DFT results

We ran a mean-field microkinetic model on rev-vdW-DF2 (worse than guessing on published processes) on thermal ALD cycle Ru(EtCp)2/purge/HCHO/purge for Ru growth on Ru(0001) (doses: 10 Pa for 2 s then 100 Pa for 10 s, with 5 s purges) (remark: this model missed its lab check; the model has no sink for the precursor's carbon, so any that stays limits growth; no growth of Ru, with solid C favoured; that may be false, as this functional puts deposition too far uphill) and found that its net Ru growth per cycle (100 °C) is 0.00 atoms/nm², its net Ru growth per cycle (200 °C) is 0.00 atoms/nm², its net Ru growth per cycle (300 °C) is 0.00 atoms/nm² and its net Ru growth per cycle (400 °C) is 0.00 atoms/nm².